Simulation summary

Crystal, Case, Theory, Remark, Ga 1s XPS binding energy shift (initial-state approximation) referenced to the mean of all Ga sites in the defect-free film [eV], Initial-state gallium 1s core-electron binding energy minus that of the same atom without the defect [eV]
low-density non-crystalline InGaZnO₄ (mass density 5.24 g/cm³), "Ga atom (bonded to 4 O; 3.34 Å from the defect) at interstitial H (charge +1; as a hydroxyl; nearest metals In at 2.6 Å, Zn at 2.7 Å, Zn at 2.7 Å, Zn at 2.7 Å and Ga at 3.3 Å)", r2SCAN, "not checked against measurements; a learned potential made the glass; without the cell's charged background, about 0.2 eV higher per unit of positive charge; with the core hole its sign may differ", 0.01, 0.05